Computed values

YLiI4 (space group C2/m) by MN12-SX => calculated E_g 2.09 eV
SeBr3 (space group Cm), under 1 GPa pressure by MGGAC => calculated direct band gap 1.858 eV
V2NiCoP4 (space group P-3m1) by SevenNet-l3i5 (machine-learned potential) => volume per atom 12.8 Å³ per atom
Sr2CdO3 (space group C2/c) by PBEsol+D3(BJ) (remark: doubtful: it includes the strain energy of another functional's geometry) => total-energy difference E − E(ordered Immm) 2.154 meV/atom
4H-zinc monosulfide (space group P6_3mc), applied [0001]–[1-100] shear of +5.4% by GLLB-SC => calculated direct band gap 3.436 eV [observed: unstrained ZnS (4H, P63mc): band gap = 3.85 eV]
Hg2Mg2Sr (space group I4/mmm) by rev-vdW-DF2 (remark: doubtful: it includes the strain energy of another functional's geometry) => formation energy -0.40 eV per atom
Hf2CaBaO6 (space group Fm-3m) by r²SCAN => effective mass of electrons 0.51 mₑ
TaW7 (space group P4/mmm) by LDA => electronic density of states near the Fermi level (within about 0.2 eV) 0.364 states/eV per atom
Ta4V6GeSi (space group P-3m1), +1% biaxial strain in the (0001) plane by WC => electronic density of states near the Fermi level (within about 0.4 eV) 1.103 states/eV per atom
IBr3 (space group P-1) by HSE06+D3 => effective mass of electrons 0.48 mₑ
Cu2ZnGeTe4 (space group I-42m), +2.25% shear strain between [001] and [100] by PET-OMAD-S (machine-learned potential) => E(ε) − E(0) 1.329 meV/atom, shearing stress (τ) 0.697 GPa
Ga6P4SbAs (space group C222) by rSCAN => calculated E_g 1.13 eV
Sc4YN5 (space group R-3m) by r²SCAN => effective mass of electrons 0.23 mₑ
SmNiO3 (space group Pm-3m), started as Pm-3m by rVV10+U+SOC => electronic density of states near the Fermi level (within about 0.2 eV) 0.108 states/eV per atom, maximum atom-resolved spin moment 4.864 Bohr magnetons, magnitude of the largest atomic orbital magnetic moment 1.479 Bohr magnetons
La2PAs (space group P4/mmm) by r2SCAN-L (remark: doubtful: the gap is so narrow that the bands may be crossed or inverted) => calculated direct band gap 0.044 eV
ZrPd5Ga (space group P4/mmm) by LDA => calculated E_g 0.00 eV